Computed values

compound; space group; theory; remark; heat of formation [eV/atom]
monoclinic La2CoRh3Pt6; No. 12; PBEsol; not the ground state; -0.55
monoclinic Sc4Te5Se; No. 5; OFR2; doubtful: it includes the strain energy of another functional's geometry; -1.38
Sn8Ge4PbSi3; Pm; PET-OMat-S (machine-learned potential); -; 0.14
monoclinic BaAu11Zn; No. 12; PET-OMat-S (machine-learned potential); -; -0.25
orthorhombic PtPd5GeSi2; No. 38; HSE06; doubtful: it includes the strain energy of another functional's geometry; -0.81
tetragonal Ba5Se4Te; No. 87; HSE06; -; -2.24
tetragonal BaMgPt2Al; No. 119; LDA; doubtful: it includes the strain energy of another functional's geometry; -0.84
monoclinic Pd7Sn4Pb4; No. 6; PET-MAD-S 1.6 (machine-learned potential); -; -0.36